DFT results

[ωB97M-V//r2SCAN+rVV10] OH-terminated amorphous SiO2 (4.1 OH nm⁻²), reaction Ru(tmm)(CO)3 → Ru(tmm)(CO)2* + CO (Ru(tmm)(CO)3 = tricarbonyl(trimethylenemethane)ruthenium) at a full inhibitor layer of CF3COOH (bound by CF3COOH + OH* → C2O2F3* + H2O; 3.4 per nm²), less one molecule per cell,, simulation cell cross-section 1.45 nm² (remark: not checked against measurements; an unconfirmed saddle; one patch of a glass that a learned potential made; the slab has a lower form): ΔETS (vs. separated reactants) = 1.10 eV, Ea from the adsorbed state = 1.77 eV, change in transition-state energy due to the inhibitor (inhibited − uninhibited, most favorable site on each) = 0.26 eV